PBEsol gives Cr8IrC7 (P-6m2) a volume of 9 A^3/atom. r2SCAN+U predicts that KV2O5 (P4/n) has an E_f of -2.4 eV/atom. r2SCAN predicts that Mo2CrAl3Ge3 (Fdd2) has a volumetric mass density of 6.76 g/cm^3, an energy relative to the most stable decomposition products of 22 meV per atom, a cohesion energy of 4.34 eV/atom and a N(EF) of 0.24 per eV per atom. r2SCAN predicts that Mo4Ir5Ge (P4/mmm) has a volume of 15 A^3/atom. r2SCAN predicts that CaTh2Sc (Pmmn) has a volume of 32 A^3/atom. r2SCAN predicts that CoRu3 (P-3m1) has a G of 141 GPa and a Young's modulus E of 365 GPa. r2SCAN+rVV10 gives SiSe3 (P21/c) a volumetric mass density of 3.97 g/cm^3, an energy relative to the most stable decomposition products of 33 meV per atom and a cohesion energy of 3.58 eV/atom. PBEsol predicts that TiNb3Fe4Al16 (P4/mmm) (remark: the magnetic order is undecided) has a highest magnetic moment on any atom of 0.88 Bohr magnetons, a spontaneous magnetization of 0.13 T, a magnitude of the spin polarization at the Fermi level of 68 % and a min(E_non-FM) − EFM of 0.0 meV per magnetic atom.